{"compound": "Na2TlPS4", "space_group": "I-42m, No. 121", "method": "evGW0@r²SCAN", "computed band gap [eV]": 4.3}
{"compound": "SrVF6", "space_group": "R-3m, No. 166", "method": "revPBE0", "computed band gap [eV]": 4.1}
{"compound": "NiSi2", "space_group": "Fm-3m", "system": "+3.6% biaxial strain in the (111) plane, other dimensions held", "method": "r²SCAN+rVV10", "computed band gap [eV]": 0.0}
{"compound": "MgHg3S2Te2", "space_group": "R3m, No. 160", "system": "+2% (0001) biaxial strain", "method": "optB88-vdW", "computed band gap [eV]": 0.0}
{"compound": "LiCuGa2Se2S2", "space_group": "C2, No. 5", "system": "-2.4% (010) biaxial strain", "method": "HSE06", "computed band gap [eV]": 2.5}
{"compound": "Al2PAs", "space_group": "P-4m2, No. 115", "system": "-2% (110) biaxial strain", "method": "GLLB-SC", "computed band gap [eV]": 2.3}
{"compound": "MgZn2N2", "space_group": "P-3m1", "method": "r2SCAN", "computed band gap [eV]": 0.7}
{"compound": "B2NP", "space_group": "P3m1", "system": "at 4 GPa", "method": "HSE06", "computed band gap [eV]": 0.9}